{"formula": "CuAl2", "sg": "I4/mcm", "case": "free-standing 0.48 nm diameter [001] nanowire, 6 atoms per repeat, as Al4Cu2", "xc": "r²SCAN", "mean relative bond-length change Δd/d0 on relaxing the ideal bulk-truncated structure [%]": -4.0, "maximum transverse internuclear separation d_max in the wire [Å]": 3.5}
{"formula": "hydrogen-passivated Si(100)-2×1 surface with one hydrogen atom on each dimer atom", "case": "etch step (*Si)2(*SiH)SiH + HCl(g) → (*Si)2SiHCl + *SiH2 (HCl breaking the Si-Si dimer bond; biaxially strained by -2%), 1.14 nm² cell", "xc": "rev-vdW-DF2//r²SCAN+rVV10", "remark": "r2SCAN+rVV10 missed its lab check on barriers", "reaction barrier measured from the adsorbed initial state [eV]": 1.23, "transition-state energy minus the sum of the isolated reactant energies [eV]": 1.08, "reverse activation energy [eV]": 1.92, "overall forward barrier (maximum energy rise between any two states in reaction order) [eV]": 1.23}
{"formula": "a-TiO₂ (4.1 OH/nm²)", "case": "reaction MoCl5 → MoCl4* + Cl* at a full inhibitor layer of 3-hexyne (bound by hexyne + H* → C6H11*; 2.7 per nm²), less one molecule per cell,, 1.46 nm² cell", "xc": "r²SCAN+rVV10", "remark": "not checked against measurements; one patch of a glass that a learned potential made", "reaction energy from the separated reactants to the adsorbed products [eV]": -1.41}
{"formula": "monoclinic HfO2", "sg": "P21/c", "case": "In on Hf's site next to a vacancy of O, charge -2, spin 1/2, on the O site with 3 Hf at a mean 2.08 Å, about C1 symmetry, nucleus: In with 3 O at 2.17 to 2.36 Å, part of the defect, 3.06 Å from the atom with the most spin", "xc": "DD-PBE0 on HSE06 geometries", "remark": "the sign means little, as η is near 1", "e²Qq/h of ¹¹⁵In [MHz]": 228}
{"formula": "gaseous Zn(OEt)⁺", "case": "singlet, cation of: ethoxozinc", "xc": "ωB97X-D3(BJ)", "remark": "the ion is at best metastable", "Hirshfeld atomic charge of Zn [e]": 0.99, "q_Hirshfeld(OEt) [e]": 0.01}
{"formula": "a 3-atom Sn cluster on TiN(111), with a full layer of NH in the places of the next N", "case": "unreacted with the surface", "xc": "r²SCAN+rVV10", "remark": "this method missed its lab check; an idealized termination", "energy of the heaped or upright form less the flat-lying form [eV]": 0.17}
{"formula": "monoclinic (P21/c) ZrO2 with Ca on 3.12% of the cation sites and compensating vacancies on 1.56% of the O sites", "case": "clamped to the polar phase's (001) plane at -2% biaxial strain, in its own lowest orientation, one quasi-random Zr31CaO63 cell", "xc": "DFT-LDA", "remark": "not checked against measurements", "one third of the trace of the static dielectric tensor at fixed strain": 18.3, "static ε^S33 in the film frame, long axis along the normal and twofold axis in the plane": 15.6, "mean optical dielectric constant": 5.26, "ε_min^S (static, smallest principal value)": 15.5, "middle principal static relative permittivity at fixed strain": 19.2, "largest eigenvalue of the static dielectric tensor at fixed strain": 20.3}
{"formula": "gaseous YCp2Et", "xc": "PBE0-D3(BJ)", "μ [D]": 0.69, "E(HOMO) [eV]": -5.67, "calculated HOMO–LUMO gap [eV]": 4.61, "zero point energy [kJ/mol]": 604.3, "entropy at 298 K and standard pressure [J/(mol K)]": 496, "harmonic ν̃ of the most intense IR band [cm-1]": 791}
{"formula": "dried amorphous SiO2, with strained, exposed Si and 1.4 free OH per nm²", "case": "reaction PH2(tBu) → PH(tBu)* + H* (opening one of the surface's Si-O bonds; PH2(tBu) = (tert-butyl)phosphine), 1.45 nm² cell", "xc": "HSE06-D3(BJ)//r²SCAN+rVV10", "remark": "not checked against measurements; one patch of a glass that a learned potential made; the slab has a lower form", "reaction energy from the separated reactants to the adsorbed products [eV]": -1.01}
{"formula": "clean (110) facet of Mo", "case": "reaction [O]* + MoCl5 → Cl* + [O]MoCl4* at a full inhibitor layer of pivalic acid (bound by tBuCOOH → C5H9O* + O* + ½ H2; 2.6 per nm²), 1.54 nm² cell, gas at 10 Pa", "xc": "transition-state theory on optB88-vdW//r²SCAN+rVV10", "remark": "not checked against measurements; from a constrained structure, not a true saddle; other bonds change too; the adsorbed precursor is ionized, so this holds only at about one per cell; the product can fall back, so it assumes a further step that takes 1 s; the rate leaves out the wait in a deeper state, so may be far too fast; the top may be a constrained point on the way into the layer; with estimated vibrations", "log10 of the net turnover frequency in s⁻¹ at 250 °C, neglecting competing reactions": -2.0, "log10 of the net turnover frequency in s⁻¹ at 400 °C, neglecting competing reactions": -4.8, "log10 of the net turnover frequency in s⁻¹ at 550 °C, neglecting competing reactions": -6.5}
{"formula": "4H-SiC(112̄0), otherwise H-terminated", "case": "reaction Br* + H* → HBr(g) (recombinative desorption) at two bonded surface atoms (Si-Br and C-H), 1.07 nm² cell", "xc": "rev-vdW-DF2//r²SCAN+rVV10", "remark": "r2SCAN+rVV10 missed its lab check on barriers; the saddle may be that of another motion", "ΔE‡ [eV]": 3.51, "reverse barrier from the adsorbed products [eV]": 0.06, "overall reaction barrier, maximum energy rise from any state to a subsequent state, including product desorption [eV]": 3.78}
{"formula": "amorphous Si3N4 with 4.3 NH2 and 4.3 NH per nm²", "case": "reaction N-H* + Hf(MeCp)2Me2 → N-Hf(MeCp)2Me* + CH4 (Hf(MeCp)2Me2 = dimethylbis(methylcyclopentadienyl)hafnium) at a full inhibitor layer of acetylacetone (enol) (bound by Hacac + NH2* → C5H7O2* + NH3; 3.4 per nm²), 1.16 nm² cell", "xc": "HSE06-D3(BJ)//r²SCAN+rVV10", "remark": "not checked against measurements; from a constrained structure, not a true saddle; its edge-sharing tetrahedra may be unusually reactive; one patch of a glass that a learned potential made; the slab has a lower form", "transition-state level, with the zero of energy at the separated reactants [eV]": 7.85, "energy barrier with respect to the adsorbed state [eV]": 8.64, "change in transition-state energy due to the inhibitor (inhibited − uninhibited, most favorable site on each) [eV]": 7.87}
{"formula": "the aqueous oxidation of the Si-C bond of Si(OSiH3)3-CH3 (a cluster model of a low-k organosilicate) by HO2⁻", "case": "3 further explicit waters, etchant at 1 mol/L, multistep oxidation", "xc": "ωB97M-V/SMD//B3LYP-D4", "remark": "this method missed its lab check; the change with temperature is unreliable; probably too high, as this functional overestimates saddles with a long O-O bond", "Gibbs free energy barrier at 80 °C (largest rise from the reactants or any preceding minimum) [kJ/mol]": 131.0, "base-10 logarithm of the per-bond Eyring rate in s⁻¹ at 80 °C and an etchant concentration of 1 mol L⁻¹": -6.5}
{"formula": "Ga₂O₃ with an amorphous structure", "case": "Ga atom (bonded to 5 O; 3.21 Å from the defect) at interstitial H (charge -1; as a hydroxyl; nearest metals Ga at 2.3 Å, Ga at 2.5 Å, Ga at 2.6 Å, Ga at 2.9 Å and Ga at 3.2 Å)", "xc": "LAK on r²SCAN geometries", "remark": "such values missed their lab check; a learned potential made the glass; metals trap two of the electrons, and in HSE06 such forms are almost never as stable as charge +1; includes a lasting rearrangement of the glass", "⁷¹Ga quadrupolar coupling constant C_Q [MHz]": 21.3}
{"formula": "zinc-blende AlAs", "sg": "F-43m", "case": "Ge on As's site", "xc": "HSE", "remark": "not checked against measurements", "lowest stable charge state q [e]": -1}
{"formula": "cyclo[CH(SiCl3)CHCHCHCH] adsorbed on Sc/Si-terminated ScSi(010) (axes c < a < b)", "xc": "r²SCAN+rVV10//rev-vdW-DF2", "remark": "the same calculation in rev-vdW-DF2 missed its lab check on binding energies; some starts fell apart, so it may be short-lived", "adsorption free energy in the harmonic approximation at 200 °C and 10 Pa [eV]": -0.57, "adsorption free energy in the harmonic approximation at 300 °C and 10 Pa [eV]": -0.29, "adsorption free energy in the harmonic approximation at 400 °C and 10 Pa [eV]": -0.02}
{"formula": "the gas-phase dissociation BaBr⁻ → Ba + Br⁻", "xc": "ωB97M-V//ωB97X-D3(BJ)", "remark": "not checked against measurements", "dissociation energy D_0 [eV]": 1.69}
{"formula": "extra Al atom in densified amorphous SiO₂", "case": "mean over cells' lowest sites", "xc": "HSE06 on r²SCAN geometries", "remark": "not checked against measurements; the glass is a bond-switching model", "transition level (3+/+) above Ev [eV]": 2.77, "donor level (+/0) above Ev [eV]": 5.28}
{"formula": "amorphous ternary oxide containing indium and zinc in a mole ratio of 1 to 1", "case": "In atom (bonded to 5 O; to 6 O without the defect; 2.58 Å from the defect) at interstitial H (charge -1; as a hydroxyl; nearest metals In at 2.6 Å, Zn at 2.6 Å, In at 2.6 Å, Zn at 2.7 Å and In at 2.9 Å)", "xc": "HSE06 on r²SCAN geometries", "remark": "such values missed their lab check, which had only other elements; a learned potential made the glass; it may ionize in a larger cell; metals trap two of the electrons, and in HSE06 such forms are almost never as stable as charge +1", "indium-115 quadrupolar coupling C_Q [MHz]": -163}
{"formula": "the reaction Si(CH3)3(OC(CH3)(CHC(CH3)(O)))* → acac* + Si(CH3)3* on Ru(0001)", "case": "acac: acetylacetonate", "xc": "rev-vdW-DF2", "remark": "not checked against measurements", "reaction energy for separately adsorbed reactants and products [eV]": -0.14}
{"formula": "vacant O site in amorphous In–Ga oxide (In:Ga = 3:1)", "case": "180-atom sample no. 6", "xc": "DD-PBE0 + transition-state theory with r²SCAN prefactors", "remark": "a learned potential made the glass; not checked against measurements; corrected for the glass's own relaxation", "base-10 logarithm of the defect diffusivity in cm²/s at 300 °C, Fermi energy at the conduction band edge, with trapping at charge 0": -12.1}
{"formula": "GaN(0001), with OH on three in four of the top Ga atoms and H2O on the rest, after replacing 5.7 OH per nm² by Cl", "case": "1.05 nm² cell", "xc": "r²SCAN+rVV10", "remark": "a rebuilt layer, which a real surface needn't reach; the polar slab has an unscreened field; the starting surface has a lower form", "vacuum level offset between the modified and unmodified surfaces (modified minus unmodified), referenced to the bulk-like region of the slab [eV]": 0.86}
{"formula": "fluorinated α-Al₂O₃(0001), θ(F) = 15.3 nm⁻²", "case": "ligand transfer F* + BBr3 → Br* + BFBr2, which hands Br to a top Al atom (originally bonded to 3 O and 3 F), 1.37 nm² cell", "xc": "RPBE//r²SCAN+rVV10", "remark": "not checked against measurements", "reactant adsorption energy before reaction (negative means binding) [eV]": 0.19, "ΔE (separated reactants → separated products, most stable surface structure found) [eV]": 1.00}
{"formula": "InGaZnO₄ with an amorphous structure", "case": "In atom (bonded to 6 O; to 5 O without the defect; 3.20 Å from the defect) at interstitial H (charge -1; as a hydroxyl; nearest metals Ga at 2.4 Å, In at 2.5 Å, In at 2.7 Å, In at 2.9 Å and In at 3.1 Å)", "xc": "r²SCAN", "remark": "such values missed their lab check, which had only other elements; a learned potential made the glass; metals trap two of the electrons, and in HSE06 such forms are almost never as stable as charge +1; includes a lasting rearrangement of the glass", "indium-115 quadrupolar coupling C_Q [MHz]": -216, "EFG asymmetry parameter η": 0.56}
{"formula": "initially bare Ni(111), after adsorbing 6.4 S per nm²", "case": "reaction 1/2 S2(g) → S(surface), 0.62 nm² cell", "xc": "RPBE//r²SCAN+rVV10", "remark": "r2SCAN+rVV10 missed its lab check; its electronic state is in doubt", "mean reaction energy between zero coverage and this coverage [eV]": -2.04, "mean reaction energy between 4.8 nm⁻² and this coverage [eV]": -1.53}
{"formula": "In-Ga-Zn oxide (amorphous, 1:2:1 metal atomic ratio)", "case": "In atom (neighbours O at 2.05, 2.24, 2.26, 2.29 and 2.57 Å; nearest metal Ga at 2.90 Å; 1.96 Å from the defect) with the most spin in its sphere at an O vacancy (charge +1; the missing O was bonded to 3 In; nearest metals In at 2.0 Å, In at 2.2 Å, In at 2.8 Å, Ga at 3.3 Å and Ga at 3.9 Å)", "xc": "LAK on r²SCAN geometries", "remark": "a learned potential made the glass; this form is never the stable one in HSE06", "s-channel spin population in the atom's projector augmented-wave sphere [electrons]": 0.096, "α minus β p-electron population in the atom's PAW sphere [electrons]": 0.058, "d spin density integrated over the atom's PAW sphere [electrons]": 0.005}
{"formula": "SiClF adsorbed on the (111) facet of NiSi₂ with Si as the terminating layer", "xc": "r²SCAN+rVV10//rev-vdW-DF2", "remark": "the same calculation in rev-vdW-DF2 missed its lab check", "formation energy relative to HF(g), SiH₄(g), HCl(g) and H₂(g) [eV]": -2.27}
{"formula": "polar orthorhombic (Pca21) ZrO2 with Mg on 3.12% of the cation sites and compensating vacancies on 1.56% of the O sites", "case": "(001) film at -1% biaxial strain, one quasi-random Zr31MgO63 cell, uniform polarization reversal through the tetragonal structure", "xc": "r²SCAN", "remark": "not checked against measurements", "polarisation switching barrier [meV per formula unit]": 32.9, "energy of the switched state referenced to the as-built state, dopants staying on the same sites [meV per formula unit]": 8.6, "Psp (half the switching charge along c) [μC/cm²]": 51.0}
{"formula": "gaseous CH3CHCHC(CH3)O", "case": "10 Pa in 100 Pa of N2", "xc": "unimolecular rate theory on PBE0-D3(BJ)", "remark": "the same calculation in ωB97M-V missed its lab check on main-group rates; faster routes may be missing", "upper-limit log10 k_tot (k_tot in s⁻¹), single-step unimolecular dissociation, all channels, 100 °C": -28.2, "upper-limit log10 k_tot (k_tot in s⁻¹), single-step unimolecular dissociation, all channels, 200 °C": -18.2, "upper-limit log10 k_tot (k_tot in s⁻¹), single-step unimolecular dissociation, all channels, 300 °C": -11.6, "upper-limit log10 k_tot (k_tot in s⁻¹), single-step unimolecular dissociation, all channels, 400 °C": -7.0, "temperature at which the maximum estimate of the total one-step unimolecular dissociation rate reaches 0.01 s⁻¹ [°C]": 560}
{"formula": "solution-phase equilibrium C₃H₃N₂⁻ + [Sn(H₂O)₅]²⁺ ⇌ [Sn(C₃H₄N₂)(OH)(H₂O)]⁺ + 3 H₂O (solvent: water)", "case": "ligand, in any protonation state: imidazole", "xc": "PBE0-D3(BJ)/SMD//B3LYP-D4 with no outer waters", "remark": "the same calculation in ωB97M-V/SMD missed its lab check; the method's mean absolute error on like measurements is 8.8 log units", "log K for binding at 25 °C": 24.0}
{"formula": "the gas-phase dissociation CoBr(CO) → Co(CO) + Br", "xc": "PBE0-D3(BJ)//ωB97X-D3(BJ)", "remark": "not checked against measurements", "dissociation energy at 0 K [eV]": 4.20}
{"formula": "deprotonation of [MoOF₄(HF)] to [MoOF₅]⁻ and H⁺ in aqueous solution", "xc": "ωB97M-V/SMD//B3LYP-D4 with no outer waters and a literature proton hydration energy", "remark": "this method missed its lab check; the method's mean absolute error on like measurements is 4.1 log units", "acid dissociation constant (pKa) at 25 °C": -13.0, "standard Gibbs free energy of reaction at 25 °C [kJ/mol]": -74.3}